DFT results

Task: estimate the DFT-r2SCAN result for CaLaPd4Sn2 in P-6m2.
Answer: states at the Fermi level 0.55 per eV per atom

Q: What does r2SCAN+rVV10 give for Rb3Sm2TmTe6 in C2/m?
A: The volume is 37 Å³/atom.

Task: estimate the DFT-r2SCAN result for Ca3UZr2N6 in C2/m.
Answer: energy of formation -1.7 eV/atom

Q: What does r2SCAN+rVV10 give for Na2AuTeI6 in P1?
A: The volume is 38 Å³/atom.

Q: What does DFT-r2SCAN give for BaMg10Zn2 in Fmmm?
A: The nearest neighbours (Mg–Zn) is 2.86 Å, the nearest neighbours (Mg–Mg) is 2.88 Å and the nearest neighbours (Ba–Mg) is 3.64 Å.

Q: What does DFT-r2SCAN give for MnB4 in Immm?
A: The interband ε2 (3 eV) is 18 and the interband ε2 (5 eV) is 13.

Q: What does r2SCAN+rVV10 give for CaSn3Te4 in I4/mmm?
A: The electron density of states mass is 0.45 m_e, the effective density of conduction states at 300 K is 7.5e+18 per cm³, the distance to the next conduction band is 0.00 eV, the hole mass is 0.045 m_e, the hole density of states mass is 0.064 m_e and the effective density of valence states at 300 K is 4e+17 per cm³.

Q: What does r2SCAN+rVV10 give for TlGeVTe3 in P21/m?
A: The net moment is 0.3 μB/atom.

Task: estimate the r2SCAN+rVV10 result for Y3SeBr4Cl3 in P3m1.
Answer: mean Bader basin volume (Y) 14.6 Å³, mean Bader basin volume (Se) 38.8 Å³, mean Bader basin volume (Br) 39.5 Å³ and mean Bader basin volume (Cl) 34.6 Å³

Task: estimate the DFT-r2SCAN result for Y3Rh2Ga in P4/mmm.
Answer: nearest neighbours (Y–Rh) 2.96 Å and nearest neighbours (Y–Ga) 3.08 Å

Task: estimate the DFT-r2SCAN result for HfPd4In3 in I4/mmm.
Answer: reflectance (450 nm) 45 %, reflectance (550 nm) 55 %, reflectance (633 nm) 55 % and reflectance (650 nm) 56 %

Task: estimate the DFT-r2SCAN result for Sc2Rh4Ga3 in C2/m.
Answer: density 8.68 g/cm³

Q: What does r2SCAN+U shifted to the HSE06 gap give for RaCoPoO6 in C2?
A: The refractive index at long wavelengths is 2.17, the electronic permittivity is 4.71, the refractive index at 589 nm is 2.30, the birefringence at long wavelengths is 0.158, the birefringence at 589 nm is 0.200 and the Abbe number is 11.

Task: estimate the DFT-r2SCAN result for CaGeAs in P4/nmm.
Answer: width of hyperbolic range 0.34 eV and mean interband ε2 from 800 to 2500 nm 3.0

Q: What does DFT-HSE06 give for Rb3DyTm2Te6 in C2/m (remark: 4f levels left out)?
A: The calculated least direct gap is 2.68 eV.

Q: What does r2SCAN+rVV10 give for Pt2IrTe6 in P-31m?
A: The unscreened plasma energy of free electrons is 3.99 eV, the least unscreened plasma energy over polarisations is 3.15 eV, the lowest plasmon is 19.27 eV, the sunlight absorbed by an opaque piece is 44 %, the daylight through a 10 nm film is 20 % and the width of hyperbolic range is 0.00 eV.